Computed values

Compound  Symmetry  Method  Result
Al3 Cu4 La2 Mg1  P-4m2, No. 115  r2SCAN meta-GGA  small-sphere absorption in water over the 400–700 nm range 24 μm²/μm³; small-sphere absorption in water over the 700–1350 nm range 5.4 μm²/μm³
Eu1 Ga3 Mg1  I-4m2, No. 119  r2SCAN meta-GGA  real part of the relative permittivity at 633 nm 3.9; Im(ε) at 633 nm 23
La3 Rh2 Zn9  Immm, No. 71  r2SCAN meta-GGA  unscreened plasma frequency 3.39 eV; Fermi velocity vF (rms) 4.17 ×10⁵ m/s; ρ·λ 19.2 ×10⁻¹⁶ Ω m²; ħω_p,min 2.62 eV; maximum plasma energy ħω_p 3.99 eV; electrical resistivity times electron mean free path (ρ·λ) for transport along the best axis 14.3 ×10⁻¹⁶ Ω m²
Al16 Hf6 Pt7  Fm-3m, No. 225  r2SCAN meta-GGA  G 90.6 GPa; tensile modulus 229 GPa; lateral contraction ratio ν 0.26; calculated density 10.2 g/cc; inverse volume compressibility 161 GPa; universal elastic anisotropy (AU) 0.18